First-principles data

Q: What does DFT-r2SCAN give for D019 Mg$_{3}$Sn?
A: The interband ε2 (3 eV) is 10 and the interband ε2 (5 eV) is 1.7.

Q: What does DFT-r2SCAN give for the niobium gallium silicide Nb$_{12}$Ga$_{3}$Si (space group Pmmm, no. 47)?
A: The interband ε2 (3 eV) is 23 and the interband ε2 (5 eV) is 10.

Q: What does DFT-r2SCAN give for the uranium cobalt germanide UCo$_{6}$Ge$_{6}$ (space group P6/mmm, no. 191)?
A: The interband ε2 (3 eV) is 15 and the interband ε2 (5 eV) is 14.

Q: What does r2SCAN+U give for the strontium silver nickel oxide SrAg$_{3}$Ni$_{4}$O$_{12}$ (space group Im$\bar{3}$, no. 204)?
A: The interband ε2 (3 eV) is 6.2 and the interband ε2 (5 eV) is 2.9.

Task: estimate the DFT-r2SCAN result for ZrNbW$_{4}$ intermetallic (space group F$\bar{4}$3m, no. 216).
Answer: interband ε2 (0.5 eV) 17, interband ε2 (0.75 eV) 17, interband ε2 (1 eV) 19, interband ε2 (1.25 eV) 24, interband ε2 (1.5 eV) 32 and interband ε2 (2 eV) 33

Q: What does DFT-r2SCAN give for the niobium hydride Nb$_{5}$H$_{4}$ (space group I4/m, no. 87)?
A: The interband ε2 (3 eV) is 17 and the interband ε2 (5 eV) is 10.

Q: What does DFT-r2SCAN give for the silver gold antimonide Ag$_{2}$Au$_{6}$Sb (space group C2/m, no. 12)?
A: The interband ε2 (3 eV) is 8.2 and the interband ε2 (5 eV) is 4.9.

Q: What does DFT-r2SCAN give for Nb2WMn (space group P4/mmm)?
A: The interband ε2 (3 eV) is 20 and the interband ε2 (5 eV) is 16.